[HSE] quartz (SiO₂) (P3₂21), Al_Si–Fᵢ center, charge +1, spin 1/2, about C1 symmetry, nucleus: O with 2 Si at 1.59 to 1.63 Å, 2.62 Å from the atom with the most spin (remark: a lower, rearranged state exists; HSE06, which gave the structure, may spread the hole too far): ¹⁷O Fermi contact term = -0.63 MHz, anisotropic ¹⁷O hyperfine coupling constant b (A∥ = a + 2b) = -3.90 MHz, CQ(¹⁷O) = -5.21 MHz, EFG asymmetry parameter η = 0.13, integrated spin magnetization in the atom's Voronoi volume = 0.020 electrons, spin-up minus spin-down p occupation in the atom's PAW sphere = 0.019 electrons
[HSE] corundum (Al₂O₃), Si_Al–Vac_Al center, charge -1, spin 1/2, about C1 symmetry, nucleus: O with 3 Al at 1.77 to 1.84 Å, 2.7 Å from the atom with the most spin: ¹⁷O Fermi contact term = -4.54 MHz, anisotropic ¹⁷O hyperfine coupling constant b (A∥ = a + 2b) = -4.68 MHz, CQ(¹⁷O) = 3.98 MHz, EFG asymmetry parameter η = 0.17, integrated spin magnetization in the atom's Voronoi volume = 0.024 electrons, l = 0 projected spin population in the atom's PAW sphere = 0.001 electrons
[PBEsol on HSE06 geometries] monoclinic HfO₂, Ni_Hf, charge -2, spin 1, about C1 symmetry, nucleus: O with 2 Hf at 1.99 to 2.01 Å and 1 Ni at 2.05 Å, 2.05 Å from the atom with the most spin: ¹⁷O Fermi contact term = -20.6 MHz, anisotropic ¹⁷O hyperfine coupling constant b (A∥ = a + 2b) = -7.86 MHz, integrated spin magnetization in the atom's Voronoi volume = 0.089 electrons